First-principles data

With r2SCAN meta-GGA, we obtain for gallium-site mercury (Hg_Ga) in GaBAs2 (space group I-42d) (sublattice concentration 1/16) a lattice constant a of 5.289 Å, a lattice constant c of 10.20 Å, a mean distance from the doped site to its 4 nearest neighbours of 2.540 Å and a change in volume per atom of 0.611 %.